Simulation summary

Task: estimate the r2SCAN result for Ca8N4Se (F-43m).
Answer: band center of the strongest IR absorption 318 cm-1, IR intensity of the most intense mode 9012 km/mol, sum of IR intensities 11682 km/mol and highest LO frequency of the IR-active modes 458 cm-1

Q: What does r2SCAN give for trigonal Sr₃P₆O₆N₈ (P3̄, #147) (at 600 K)?
A: The phonon frequency below which 50% of the heat is carried for a grain size of 100 nm is 112 cm-1 and the phonon frequency below which 90% of the heat is carried for a grain size of 100 nm is 700 cm-1.

Q: What does r²SCAN+rVV10 and r²SCAN give for monoclinic CuInTeS (Cc, #9) (remark: signs depend on the cell's orientation)?
A: The piezoelectric strain coefficient d11 is -1.8 pC/N, the piezoelectric strain coefficient d12 is 0.3 pC/N, the piezoelectric strain coefficient d13 is 0.3 pC/N, the piezoelectric strain coefficient d15 is 3.0 pC/N, the piezoelectric strain coefficient d24 is -3.0 pC/N and the piezoelectric strain coefficient d26 is 0.6 pC/N.

Task: estimate the r2SCAN result for Ba 3d core electrons in cubic BaPtSi (P2₁3, #198) (reference: barium, in space group 229).
Answer: XPS binding energy referenced to E_F 779.67 eV, core-level shift (CLS) -0.83 eV, initial-state core-level shift -1.39 eV and final-state relaxation component of ΔBE 0.56 eV

Task: estimate the r²SCAN+rVV10 result for rhombohedral RbLuS₂ (R3̄m, #166).
Answer: average on-site force constant of Rb 42 N/m, average on-site force constant of Lu 138 N/m and average on-site force constant of S 105 N/m

Task: estimate the r2SCAN result for rhombohedral Ba₇Sc(BO₃)₆ (R3̄, #148).
Answer: centroid of the phonon DOS 426 cm-1, Debye temperature from the first moment of the phonon density of states 817 K, largest phonon band gap 234 cm-1, zero-point energy (ZPE) 79.2 meV per atom and specific isochoric heat capacity c_v at T = 298 K 0.417 J/(g K)

Task: estimate the HSE06 + SOC result for hexagonal ScAuSi (P6̄m2, #187).
Answer: intrinsic Seebeck coefficient along the a axis at 300 K 8 μV/K, intrinsic Seebeck coefficient along the a axis at 600 K 13 μV/K, intrinsic Seebeck coefficient along the a axis at 900 K 22 μV/K, undoped c-axis Seebeck coefficient at 300 K -38 μV/K, undoped c-axis Seebeck coefficient at 600 K -64 μV/K and undoped c-axis Seebeck coefficient at 900 K -67 μV/K

Task: estimate the r2SCAN result for triclinic ordered Hf₀.₇₅Ti₀.₂₅O₂ (P1̄, #2).
Answer: hole Fröhlich coupling constant 3.7 and Frohlich parameter (electron) 6.6

Q: What does HSE06 + SOC give for hole carriers in orthorhombic ScInTe₃ (Cmc2₁, #36)?
A: The thermoelectric power (TEP) at 300 K with doping of 1e+18 per cubic centimetre is 358 μV/K, the thermoelectric power (TEP) at 300 K with doping of 1e+19 per cubic centimetre is 176 μV/K and the thermoelectric power (TEP) at 300 K with doping of 1e+20 per cubic centimetre is 77 μV/K.

Task: estimate the r²SCAN + SOC result for vacancy-ordered double perovskite cesium hexaiodoplatinate (remark: The undoped crystal's own electrons and holes change the coefficient by 10 μV/K or more up to 10¹⁹ per cm³ at 600 K and up to 10²⁰ at 900 K, and the second set's often at heavier doping and lower temperature too. Those values, of which some even have their sign reversed, hang on the gap, and on giving electrons and holes the same relaxation time. r2SCAN usually makes a gap too narrow. HSE06 gives these bands a gap of 1.04 eV).
Answer: undoped electrical conductivity over relaxation time at 300 K 0.00019 ×10¹⁸ per Ω m s, undoped electrical conductivity over relaxation time at 600 K 0.072 ×10¹⁸ per Ω m s and undoped electrical conductivity over relaxation time at 900 K 0.68 ×10¹⁸ per Ω m s

Task: estimate the r²SCAN+rVV10 result for trigonal ordered Mg₀.₅Zn₀.₅Te (P3m1, #156).
Answer: vibrational free energy F_vib at T = 50 K 25 meV per atom, vibrational free energy F_vib at T = 100 K 19 meV per atom, vibrational free energy F_vib at T = 200 K -6 meV per atom, vibrational free energy F_vib at T = 298 K -41 meV per atom, vibrational free energy F_vib at T = 600 K -195 meV per atom and vibrational free energy F_vib at T = 1000 K -458 meV per atom

Q: What does r2SCAN give for hexagonal YZn₃P₃ (P6₃/mmc, #194) (remark: has imaginary modes)?
A: The largest imaginary phonon frequency is -14 cm-1, the phonon cutoff frequency is 387 cm-1 and the highest LO phonon frequency at Γ is 372 cm-1.

Task: estimate the r2SCAN result for monoclinic erbium oxide hydroxide (P2₁/m, #11).
Answer: average on-site force constant of Er 270 N/m, average on-site force constant of O 281 N/m and average on-site force constant of H 285 N/m

Q: What does r2SCAN give for hexagonal SrPdP (P6₃/mmc, #194)?
A: The Sr RMS displacement per axis at 0 K is 0.043 Å, the Pd RMS displacement per axis at 0 K is 0.041 Å and the P RMS displacement per axis at 0 K is 0.054 Å.

Task: estimate the HSE06 + SOC result for electron carriers in monoclinic BaBeSiO₄ (Cm, #8).
Answer: thermoelectric power (TEP) at 900 K with doping of 1e+18 per cubic centimetre -546 μV/K, thermoelectric power (TEP) at 900 K with doping of 1e+19 per cubic centimetre -349 μV/K and thermoelectric power (TEP) at 900 K with doping of 1e+20 per cubic centimetre -165 μV/K

Q: What does r²SCAN+U give for monoclinic SnV₃O₈ (Cm, #8)?
A: The volume is 12.2 Å³ per atom.

Task: estimate the r2SCAN result for SrMg2CrN4 (Pmn21) (at 300 K).
Answer: a-axis κ_ph within one 100 nm crystallite 5.3 W m-1 K-1, κ_L along b in a single 100 nm grain 2.9 W m-1 K-1 and c-axis κ_ph within one 100 nm crystallite 4.3 W m-1 K-1

Q: What does r²SCAN+U give for rhombohedral GaMoF₆ (R3̄, #148) (at 300 K)?
A: The phonon frequency below which 50% of the heat is carried for a grain size of 100 nm is 78 cm-1 and the phonon frequency below which 90% of the heat is carried for a grain size of 100 nm is 190 cm-1.

Task: estimate the r²SCAN + SOC result for holes in SrCa(CO3)2 (Pmc21).
Answer: thermoelectric power (TEP) at 300 K with doping of 1e+18 per cubic centimetre 740 μV/K, thermoelectric power (TEP) at 300 K with doping of 1e+19 per cubic centimetre 542 μV/K, thermoelectric power (TEP) at 300 K with doping of 1e+20 per cubic centimetre 344 μV/K and thermoelectric power (TEP) at 300 K with doping of 1e+21 per cubic centimetre 153 μV/K

Task: estimate the r²SCAN+rVV10 result for monoclinic Cs₂Ge₂S₅ (C2/c, #15).
Answer: specific isochoric heat capacity c_v at T = 298 K 0.357 J/(g K)

Q: What does HSE06 + SOC give for rhombohedral indium(II) telluride (R3̄m, #166)?
A: The intrinsic electron or hole concentration at 600 K is 7.3e+15 cm^-3 and the intrinsic electron or hole concentration at 900 K is 2.2e+17 cm^-3.

Q: What does r²SCAN+rVV10 give for tetragonal ordered In₀.₅Al₀.₅Se (I4/mcm, #140) (at 600 K)?
A: The 3rd-order/2nd-order force ratio in percent for thermal displacements with classical statistics is 26, the % of heat-carrying phonon scattering from 4ph processes is 32 and the wave-like tunneling share of κ_L in percent is 13.

Task: estimate the r2SCAN result for orthorhombic ZnGaON (Pmc2₁, #26).
Answer: NLO coefficient d_powder 3.28 pm/V, largest second-harmonic generation d coefficient for all-parallel polarisations 7.79 pm/V and Miller's ratio 0.054 pm/V

Task: estimate the HSE06 + SOC result for electrons in CaGaN (P4/nmm).
Answer: peak relaxation-time-normalized power factor at 300 K 0.81 ×10¹⁰ W/(m K² s), peak relaxation-time-normalized power factor at 600 K 2.6 ×10¹⁰ W/(m K² s) and peak relaxation-time-normalized power factor at 900 K 6.0 ×10¹⁰ W/(m K² s)